| crystal | symmetry | case | method | surface energy γ [J/m2] |
|---|---|---|---|---|
| CaLaGa₃S₇ (calcium lanthanum gallium sulfide) | Cmm2, orthorhombic | (120) face | r2SCAN+rVV10 | 0.77 |